Computed values

strontium iridium oxide (Sr6Ir5O15) [R32] by r2SCAN -> total spin moment (SOC included) 0.29 μB per formula unit
Co3Cr3Te2O16 [Cm] by r2SCAN+U -> total spin moment (SOC included) 7.00 μB per formula unit
lanthanum tin oxide (La6SnO12) [P-1] by r2SCAN -> total spin moment (SOC included) 1.99 μB per formula unit
TlV4O10 [P-1] by r2SCAN+U -> total spin moment (SOC included) 1.00 μB per formula unit
MgIr3(SO4)6 [R3] by r2SCAN -> total spin moment (SOC included) 0.26 μB per formula unit
Fr5Sb2Br12 [C2/m] by r2SCAN+rVV10 -> total spin moment (SOC included) 0.93 μB per formula unit
intermetallic Ba2IrGa [R3m] by r2SCAN+rVV10 -> total spin moment (SOC included) 0.40 μB per formula unit